Calculated properties

1. reaction Ru(acac)2(CO)2* → Ru(acac)2(CO)* + CO* on Ru(0001) precovered with 5.0 CH3 per nm², 1.59 nm² cell, acac: acetylacetonate: harmonic transition-state theory on RPBE//rev-vdW-DF2 (remark: any barrier to entering the layer is left out; may be too fast, as any rise to the separated fragments isn't counted) base-10 logarithm of the reaction probability per incident gas molecule at 300 °C, if not blocked by the layer -31.6
2. reaction Cu(hfac)(cod)* → Cu(hfac)* + cod* on Al-terminated θ-CuAl2(001) precovered with 3.8 C2H5 per nm², 1.83 nm² cell, cod: 1,5-cyclooctadiene, hfac: hexafluoroacetylacetonate: harmonic transition-state theory on rev-vdW-DF2 (remark: this method missed its lab check on clean surfaces' barriers; the surface itself rearranges; the layer rearranges into a higher form than its reference, and a lower one may exist; may be too fast, as any rise to the separated fragments isn't counted; further bonds break past the saddle) base-10 logarithm of the reaction probability per incident gas molecule at 300 °C, if not blocked by the layer 0.0